Simulation summary

crystal  symmetry  case  method  Seebeck coefficient at 300 K (doping 1e+18 per cm³) [μV/K]  Seebeck coefficient at 300 K (doping 1e+19 per cm³) [μV/K]  Seebeck coefficient at 300 K (doping 1e+20 per cm³) [μV/K]  Seebeck coefficient at 300 K (doping 1e+21 per cm³) [μV/K]
Ca3PN  #221  free holes  r2SCAN + SOC  462  271  110  31